Computed values

When the etch step (*N)(*O)2SiF + HF(g) → (*N)(*O)SiF2 + *OH (HF breaking the Si-O back bond) on amorphous Si2N2O with 1.7 NH2, 3.4 OH and 3.4 NH per nm² (at the Si that starts bonded to F at 1.59, O at 1.62, O at 1.62 and N at 1.70 Å, whose 1.62 Å bond breaks, 1.18 nm² cell) is calculated with r2SCAN+rVV10 (remark: not checked against measurements; one patch of a glass that a learned potential made; one site of one small amorphous model; the surface is metastable, as it has a lower form), the energy of adsorption before reaction (negative = favourable) is -0.83 eV and the product energy relative to the separated reactants at the best site found is -0.51 eV. When a Be_{Si} center in cubic RuSi [Pm-3m, no. 221] is calculated with RPBE on r2SCAN geometries (remark: not checked against measurements; may not be converged with the cell's size), the solution energy of Be relative to bulk Be and bulk Si is -0.37 eV. We ran RPBE at r2SCAN's lattice on the (B_{C} + O_{C}) complex in cubic C [Fd-3m, no. 227] (C1 geometry, q = -2) and found that its bond length r(O–C) in the defect centre is 1.357 Å and its bond length r(B–O) in the defect centre is 1.455 Å. We ran ωB97X-D3(BJ) on gaseous TaH2(SiHCl2)Cp2 and found that its molecular dipole moment is 6.43 D. When a Ge_{Zn} center in zincblende ZnSe (net charge +2 per defect, number density 1 x 10^20/cm^3, scattering by free charge carriers excluded) is calculated with r2SCAN + T-matrix and Boltzmann transport (remark: this method missed its lab check on dopants that give free carriers; the defect's scattering is probably a little low; the change in the bonds probably reaches beyond the atoms calculated), the lattice thermal conductivity κL at 300 K including only the force-constant perturbation of the defect is 14.6 W/(m·K). When a surface Zr atom (bonded to 6 O, and to F of the adsorbate; 1.1 Å below the adsorbate-free surface's top heavy atom; one of 3 alike) beside intact adsorbed WF6 on bare monoclinic-phase ZrO2 (-111) substrate (θ = 0.75 nm⁻²) is calculated with PBEsol ΔSCF on r2SCAN+rVV10 geometries (remark: its lab check passed, but had no case like this; its calibration, in a metal, may not carry over; at best metastable, as a reacted form is lower; less sure for a transition metal in a compound), the binding energy Eb of the zirconium 3d5/2 level with respect to the vacuum level of the surface without adsorbates (calibrated to one measured line) is 186.62 eV. When a Ga atom (bonded to 4 O; 3.65 Å from the defect) at an O vacancy holding two H (charge 0; as two H on metals; the missing O was bonded to 2 Ga and 2 Zn; nearest metals Ga at 2.2 Å, Ga at 2.4 Å, Zn at 2.5 Å, Zn at 2.6 Å and Ga at 3.6 Å) in amorphous Ga-Zn oxide (Ga:Zn = 2:1) is calculated with r2SCAN (remark: such values missed their lab check; a learned potential made the glass), the ⁷¹Ga C_Q is -14.9 MHz and the electric field gradient asymmetry parameter is 0.52. We ran LAK on r2SCAN geometries on a Zn atom (neighbours O at 1.92, 1.97, 1.99 and 2.04 Å; nearest metal Ga at 2.87 Å; 5.03 Å from the defect) at an O vacancy holding one H (charge 0; as H on metal; the missing O was bonded to 1 Ga and 2 Zn; nearest metals Ga at 1.8 Å, Zn at 1.9 Å, Zn at 1.9 Å, Zn at 3.2 Å and Zn at 3.3 Å) in non-crystalline Ga-Zn oxide of metal composition Ga:Zn = 1:5 (remark: a learned potential made the glass; it may ionize in a larger cell; this form is never the stable one in HSE06) and found that its l = 0 component of the spin population in the atom's PAW augmentation sphere is 0.003 electrons, its on-site p spin magnetisation within the PAW radius is 0.002 electrons and its on-site d spin population (PAW sphere) is 0.002 electrons. We ran r2SCAN on cleavage on the (10-11) plane of LiNbO3 [R3c] (LiNbO3-type structure, with a stepped cut in a cell of 5.50 × 9.11 Å at 94°) (remark: not checked against measurements; may depend on the slab's thickness; the slab may have begun to change phase, so it may depend on the thickness) and found that its relaxed cleavage energy (sum over both faces, most stable structure found in r2SCAN) is 2.18 J/m². When AlH3(N(CH3)3) adsorbed on Al-terminated θ-CuAl2(001) precovered with 6.2 I per nm² (slab area 1.46 × 10⁻¹⁴ cm² per cell) is calculated with optB88-vdW//rev-vdW-DF2 (remark: the same calculation in rev-vdW-DF2 missed its lab check on clean surfaces; the layer rearranges into a higher form than its reference, and a lower one may exist), the energy of adsorption (negative = exothermic) is -1.00 eV and the change in adsorption energy relative to the clean surface (positive = weaker binding) is 0.72 eV. We ran LAK on r2SCAN geometries on an In atom (with a share of the trapped electrons; neighbours O at 2.16, 2.21, 2.24 and 2.25 Å; nearest metal Zn at 2.88 Å; 3.12 Å from the defect) at interstitial H (charge -1; as a hydroxyl; nearest metals Zn at 2.4 Å, Zn at 2.4 Å, In at 2.6 Å, In at 2.7 Å and Zn at 2.7 Å) in non-crystalline In-Zn oxide of metal composition In:Zn = 1:2 (remark: such values missed their lab check, which had only other elements; a learned potential made the glass; it may ionize in a larger cell; metals trap two of the electrons, and in HSE06 such forms are almost never as stable as charge +1; includes a lasting rearrangement of the glass; the sign means little, as η is near 1) and found that its QCC C_Q for In-115 is 253 MHz and its electric field gradient asymmetry parameter is 0.91. We ran r2SCAN+rVV10 on the band of the symmetric Ru-F stretch of F bonded to three Ru (3 modes per cell) at the reacting site after the step WF4* → WF3* + F* (earlier: WF6 dissociates at its bond to F, then the fragment gives F to the face) on pristine Ru(0001) slab (computational cell 1.0 nm² in area) (remark: such values missed their lab check in r2SCAN+rVV10; the product may have lower forms) and found that its intensity-weighted band center in the harmonic approximation is 388 1/cm.